Computed values

amorphous In-Zn-O with In:Zn = 2:1, O atom (bonded to 4 In; 3.16 Å from the defect) at interstitial H (charge +1; as a hydroxyl; nearest metals Zn at 2.4 Å, Zn at 2.6 Å, In at 2.7 Å, In at 2.9 Å and In at 2.9 Å) by HSE06 on r2SCAN geometries (remark: such values missed their lab check; a learned potential made the glass) => C_Q (e²qQ/h) of ¹⁷O -2.98 MHz